According to DFT-r2SCAN, N on O's site next to S on O's site in β-Ga2O3 (C2/m) (charge -1, on the O site with 4 Ga at 1.87 to 2.07 Å and the O site with 3 Ga at 1.84 to 1.94 Å) has a mean Bader charge per atom for 2 Ga atoms lying 1.6 Å from the defect center of 1.85 e, a mean Bader charge per atom for 2 O atoms lying 2.4 Å from the defect center of -1.31 e, a QTAIM charge of a single Ga atom 2.5 Å away from the defect centre of 1.93 e, a QTAIM charge of a single O atom 2.8 Å away from the defect centre of -1.30 e, a QTAIM charge of a single Ga atom 3.2 Å away from the defect centre of 1.82 e and a Ga QTAIM charge (single atom, 3.3 Å from the defect centre, lower-valued of 2 site types there) of 1.76 e.